We ran GW (G₀W₀@PBE) on PtRhV2 (P4/mmm) and found that its mean density of states in a window of roughly ±0.2 eV centred on E_F is 0.787 states/eV per atom and its ⟨v_F⟩ is 4.418 10⁵ m/s.